## Mn2 O7 Y2 (space group Fd-3m, no. 227), gap: HSE06, wavelength: 288, period: 100, width: 30, height: 150
r2SCAN with the gap of HSE06, with independent particles results
288 nm refractive index (RI) of the film: 2.66
film extinction coefficient at 288 nm: 1.56